Simulation summary

When the band of the Si-Cl stretch of Cl bonded to Si (mixed with the motion of the slab's own bonds; 2 modes per cell) at the reacting site after the step SiH2Cl2(g) → SiH2Cl* + Cl* (at two bonded surface atoms (bare Si and bare Si)) on (110)-oriented silicon with hydrogen surface termination outside the reaction site (1.3 nm² cell) is calculated with r2SCAN+rVV10 (remark: the product may have lower forms), the mean length of the stretching bonds is 2.069 Å, the Cartesian force constant between the bond's two atoms (along the bond) is 14.0 eV/Å² and the share of the named motion in the band is 70 %. We ran r2SCAN+rVV10 on the band of the symmetric C-H stretch of CH3 bonded to N (3 modes per cell) at the reacting site after the step O-H* + Hf(NEtMe)4 → O-Hf(NEtMe)3* + HNEtMe on α-cristobalite SiO₂(101) slab bearing 4.9 single silanols (≡Si-OH) per square nanometer of surface (1.6 nm² cell) (remark: the product may have lower forms) and found that its mean length of the stretching bonds is 1.101 Å and its Cartesian force constant between the bond's two atoms (along the bond) is 27.3 eV/Å². We ran r2SCAN+rVV10 on the band of the C-H stretch of CH3 bonded to N (mixed with the symmetric C-H stretch of CH3 bonded to N; the 3rd highest in wavenumber of 3 such; 2 modes per cell) at the reacting site after the step N-H* + Hf(NMe2)4 → N-Hf(NMe2)3* + HNMe2 on β-Si₃N₄(0001) covered with NH₂ (6.0 nm⁻²) and NH (6.0 nm⁻²) (1.5 nm² cell) (remark: the product may have lower forms) and found that its mean length of the stretching bonds is 1.107 Å, its Cartesian force constant between the bond's two atoms (along the bond) is 25.7 eV/Å² and its share of the named motion in the band is 77 %.